DFT results

compound, functional, remark, bond dissociation energy at 0 K [eV]
gas-phase dissociation SeH(OSiMe3) → Se(OSiMe3) + H, r²SCAN-D4//ωB97X-D3(BJ), not checked against measurements, 2.90